With r2SCAN meta-GGA, we obtain for Ti substituting for Sc (next to 3 C) in Sc8C3O [R-3m] (substitution level 1/16) a DOS within ~0.4 eV of E_F of 0.606 states/eV per atom.
Calculations on Zr substituting for Sr in SrNiSn3 [I4mm] (substitution level 1/5) with DFT (PBEsol) yield a DOS within ~0.4 eV of E_F of 0.422 states/eV per atom.
With DFT (PBEsol), we obtain for a neutral Ti vacancy (site 1 of 5) in Ti5CrC2N4 [P1] (24-atom cell) a DOS within ~0.4 eV of E_F of 0.344 states/eV per atom, a spin polarisation in the vicinity of the Fermi level of 16.60 %, a total magnetic moment per cell of 3.672 Bohr magnetons and a maximum site-projected spin moment of 1.691 Bohr magnetons.
Calculations on Cl substituting for S (next to 2 Nb and 1 W) in a sheet of NbWS2Te2 (substitution level 1/12) with DFT (PBEsol) (remark: doubtful: the cells may differ in a second way, such as a distortion that only some of them made, so their differences needn't come from the stated change) yield a DOS within ~0.4 eV of E_F of 0.488 states/eV per atom.
Calculations on Zr4Pt2Pd2AlGa3 [Imm2] with DFT (PBEsol) yield a DOS within ~0.4 eV of E_F of 0.574 states/eV per atom and a ΔE_mix vs. P-6m2 Zr2PtPdGa2 and P-6m2 Zr2PtPdAl2 of -4.237 meV per atom.
Calculations on Mo substituting for Nb (site 3 of 7) in TiNb7Al4C4 [P3m1] (Mo doping level: 3.57%) with r2SCAN meta-GGA yield a DOS within ~0.4 eV of E_F of 0.352 states/eV per atom.
With HSE12s+SOC, we obtain for a neutral Xe interstitial in Sr2YS3 [P-3m1] (24-atom cell) a DOS within ~0.4 eV of E_F of 0.218 states/eV per atom.
With HSE06 hybrid DFT, we obtain for Zn substituting for Mg (site 5 of 5) in Mg15Y [P-6m2] (1 in 30) a DOS within ~0.4 eV of E_F of 0.394 states/eV per atom.
With r2SCAN meta-GGA, we obtain for Mn substituting for Cu (site 1 of 4) in Mg3Cu8In [Cm] (substitution level 1/24) a DOS within ~0.4 eV of E_F of 0.388 states/eV per atom, a spin polarisation in the vicinity of the Fermi level of -1.55 % and a maximum site-projected spin moment of 3.900 Bohr magnetons.
With TM, we obtain for a neutral In monovacancy in MgRh2In [P4/mmm] (32-atom supercell) a DOS within ~0.4 eV of E_F of 0.530 states/eV per atom.
With r2SCAN+SOC, we obtain for Zn substituting for Ga in Sc2Ag3Ga2 [C2/m] (substitution level 1/8) a DOS within ~0.4 eV of E_F of 0.524 states/eV per atom.
Calculations on Sc2AgGa [Fm-3m] with vdW-DF yield a DOS within ~0.4 eV of E_F of 0.836 states/eV per atom.
Calculations on TiMoSiGe [Pmm2] with DFT (PBEsol) yield a DOS within ~0.4 eV of E_F of 0.599 states/eV per atom.
Calculations on Mg substituting for Zn (next to 4 Ru and 8 Zn) in RuAg2Zn5 [C2/m] (1 in 20) with vdW-DF-cx (remark: doubtful: the average over energy may be far from the value at the Fermi level itself, and can even change the other way) yield a DOS within ~0.4 eV of E_F of 0.375 states/eV per atom.
With DFT-LDA, we obtain for P substituting for Se (next to 1 Ga and 3 V) in V3CoGaSe8 [R3m] (substitution level 1/16) (remark: doubtful: the average over energy may be far from the value at the Fermi level itself, and can even change the other way) a DOS within ~0.4 eV of E_F of 0.560 states/eV per atom and a spin polarisation in the vicinity of the Fermi level of -1.82 %.
Calculations on Cu substituting for Au in Ta2AuAl [Immm] (substitution level 1/9) with r2SCAN+D3(BJ)-ATM yield a DOS within ~0.4 eV of E_F of 0.549 states/eV per atom.